First-principles data

Si2Ti (Cmcm), interstitial Zn diffusion, cell edges ordered a < c < b
functional: r²SCAN
magnetic moment of Zn (at the transition state): 0 μB
relaxation volume (at the transition state): 24.3 Å³
shortest Zn-Si distance (at the transition state): 2.42 Å
shortest Zn-Ti distance (at the transition state): 2.70 Å